{"formula": "hafnium at the Σ11 (332)[1-10] symmetric tilt boundary of body-centered cubic Mo", "case": "A = 0.93 nm² per solute", "xc": "DFT (PBEsol)", "remark": "the same calculation in r2SCAN missed its lab check", "segregation energy at the preferred site with respect to the substitutional position in bulk Mo (negative = exothermic) [eV]": -0.57}